Computed values

Fe/W(100) (single adatom) by r²SCAN+rVV10 (remark: the slab's magnetism may be an artefact) => shortest adatom–W bond length at the global-minimum site 2.53 angstrom, adsorption height at the most stable site, measured from the clean surface's topmost atom 1.35 angstrom, Bader charge in the most favourable adsorption site -0.19 e, absolute Hirshfeld spin moment of the adatom at its most stable site 3.13 μ_B
single Ga adatom on clean tetragonal W2N(001) (β-Mo2N structure) by rev-vdW-DF2 (remark: the surface is metastable, as it has a lower form) => shortest adatom–W bond length at the global-minimum site 2.66 angstrom, adsorption height at the most stable site, measured from the clean surface's topmost atom 1.39 angstrom, Bader charge in the most favourable adsorption site -0.14 e, absolute Hirshfeld spin moment of the adatom at its most stable site 0.00 μ_B